La3Tl3S3Te2Se (space group Cm) by DD-RSH-CAM => computed band-gap energy 2.46 eV
ZnHg2S3 (space group Cc) by HSE06 => computed smallest valence-to-conduction band gap at the same k-point 1.166 eV, directional harmonic mean hole mass ⟨1/m_h*⟩⁻¹ 0.286 m_0
HfTi2Fe (space group Immm) by r²SCAN => DOS within ~0.2 eV of E_F 0.891 states/eV per atom, average Fermi velocity 2.471 10⁵ m/s
Mo2AuC (space group R3m) by PET-OMAD-S (machine-learned potential) => elastic tensor component C44 81.73 GPa, Poisson's ratio ν_H in the Hill approximation 0.331, aggregate compressional wave velocity V_P 5.222 km s⁻¹, polycrystalline transverse sound velocity 2.622 km s⁻¹, Debye temperature derived from elastic moduli 367.6 K
TaHfWMo (space group P4mm) by r2SCAN+SOC => volume 17.5 Å3/atom
Ta5Ru (space group Cmmm), [100] axis strained uniaxially by +1.5% by PET-OMat-S (machine-learned potential) => strain-induced change in total energy 1.750 meV per atom, uniaxial stress (tension positive) 2.181 GPa
ScPtSn (space group P63mc) by PET-MAD-S 1.6 (machine-learned potential) => elastic tensor component C44 44.30 GPa, Poisson's ratio ν_H in the Hill approximation 0.331, aggregate compressional wave velocity V_P 3.852 km s⁻¹, polycrystalline transverse sound velocity 1.937 km s⁻¹, Debye temperature derived from elastic moduli 237.6 K
Sc2GeMoO8 (space group I-4) by HSE06 => volume 10.5 Å3/atom
Ba2LaBiO6 (space group R-3) by r²SCAN (remark: doubtful) => directional harmonic mean hole mass ⟨1/m_h*⟩⁻¹ 1.407 m_0
Sr4SbBr5 (space group C2/m) by revM06 => computed band-gap energy 3.34 eV
Li2LaAlO4 (space group I-42m), ε_biax = +0.8% in the (110) plane by PBE0 => computed smallest valence-to-conduction band gap at the same k-point 7.426 eV
Pb2GeSi7 (space group Imm2) by r²SCAN => Debye temperature derived from elastic moduli 359.3 K